DFT results

Calculations on an O atom (bonded to 1 In and 2 Ga; to 1 In, 2 Ga and 1 Zn without the defect; 2.49 Å from the defect) at an O vacancy holding one H (charge +1; as H on metal; the missing O was bonded to 2 In, 1 Ga and 1 Zn; nearest metals Ga at 1.7 Å, In at 2.4 Å, Zn at 2.6 Å, In at 2.8 Å and Zn at 3.2 Å) in amorphous InGaZnO4 with LAK on r²SCAN geometries (remark: such values missed their lab check; a learned potential made the glass) yield a quadrupole coupling C_Q of ¹⁷O of 4.90 MHz.